Task: estimate the DFT-r2SCAN result for a pair made of nitrogen incorporated on the oxygen sublattice and copper incorporated on the zinc sublattice (NO–CuZn) in zinc(II) oxide (-1 charge state, C_3v configuration).
Answer: N-Cu bond distance at the defect site 1.881 Å and net integrated spin magnetization 1 μ_B